HSE run on vacant oxygen site near the boundary between (112̄0)-oriented ZnO and its amorphous Al₂O₃ overlayer, a-Al₂O₃ side, 4.2 Å from interface 2, site with 3 Al nearest neighbors (remark: one site in one model; one charge is only metastable; not converged with the cell's size; a lower structure may be missing; this method missed its lab check; includes rebonding) finished: defect level above the ZnO VBM for a change of charge from +1 to +2 with atoms frozen in the initial-state geometry = 0.69 eV, E(q = +2, geometry of q = +1) − E(q = +2, relaxed geometry) = 4.57 eV, ΔQ between the relaxed geometries of charge states +2 and +1 = 18.2 amu^½ Å